* ScNb<sub>2</sub>C<sub>2</sub>N (I4/mmm): r2SCAN meta-GGA shear elastic modulus 198 GPa, modulus of elasticity in tension 478 GPa
* Na6Cu3Ti2GeO12 (P-1): r²SCAN+U ρ<sub>calc</sub> 4.54 g/cm^3, E<sub>hull</sub> (compound itself excluded from the hull) 44 meV per atom
* disilicon carbide (Si<sub>2</sub>C) (P4<sub>2</sub>/ncm), temperature: 900, bands: hse06, carriers: holes, doping: 19: AMSET without the carriers' screening of phonons (r²SCAN's bands fitted to HSE06's, with spin-orbit coupling) Seebeck coefficient calculated with AMSET at 900 K and a hole concentration of 10¹⁹ cm⁻³ 377 μV/K
* KBa3Sn5SbO16 (P21/m): r2SCAN meta-GGA V/N 16.1 Å³ per atom
* BiInS<sub>2</sub> (P2<sub>1</sub>/m): optB86b-vdW formation energy -0.45 eV atom⁻¹
* MgBeTe<sub>2</sub> (I-42d), temperature: 300: r²SCAN+rVV10 maximum directional lattice thermal conductivity at 300 K from the Boltzmann transport equation with r2SCAN 15.98 W/(m K), average lattice thermal conductivity κ<sub>L</sub> at 300 K without isotope scattering (Boltzmann transport equation, r2SCAN) 17.39 W/(m K), four-phonon contribution to the total scattering rate of heat-carrying phonons at 300 K (BTE, r2SCAN) 13.4 %, mean free path above which phonons carry half of the heat at 300 K (Boltzmann transport, r²SCAN) 92.1 nm, BTE-calculated LTC along the a axis at 300 K using r2SCAN 15.98 W/(m K), lattice thermal conductivity along the b axis at 300 K (BTE, r2SCAN) 15.98 W/(m K)
* MgZr<sub>2</sub> (R-3m): r2SCAN meta-GGA calculated electronic band gap 0.00 eV
* Bi<sub>12</sub>GeO<sub>20</sub> (I23): HSE06 hybrid DFT formation energy -1.19 eV atom⁻¹
* AlMo(BO<sub>3</sub>)<sub>2</sub> (R-3), temperature: 300, mass of: Al, mass: 96.0: Boltzmann equation in r²SCAN+U, with Al's mass set to 96 (remark: without scattering by spins) κ<sub>lat</sub>,b(300 K) from r²SCAN+U BTE calculations with the mass of one atomic species changed 29.53 W/(m K), lattice thermal conductivity along the c axis at 300 K (BTE, r2SCAN+U, one element's mass altered) 23.70 W/(m K)
* FeCo<sub>2</sub> (I4/mmm): DFT (PBEsol) ρ<sub>el</sub>-ph (T = 300 K, lowest-resistivity direction) 2.53 uOhm cm, mean spin polarisation of the phonon-limited current 91 %, unsigned mean current spin polarisation with phonon scattering alone 91 %, largest phonon-limited transport spin polarisation along any direction 93 %
* ordered Sc<sub>0.5</sub>Al<sub>0.5</sub>N (Pmc2<sub>1</sub>): r2SCAN meta-GGA ρ<sub>calc</sub> 3.42 g/cm^3, E<sub>hull</sub> (compound itself excluded from the hull) 197 meV per atom, cohesive energy (E<sub>coh</sub>) 6.01 eV atom⁻¹
* YCo<sub>2</sub>Si<sub>2</sub> (I4/mmm), spin-orbit: if heavy: phonons alone in r²SCAN, at 300 K phonon-limited electrical resistivity at 300 K (r2SCAN, including any spin-orbit correction) 12.12 uOhm cm, r2SCAN electron mean free path at 300 K, including any spin-orbit correction 13.1 nm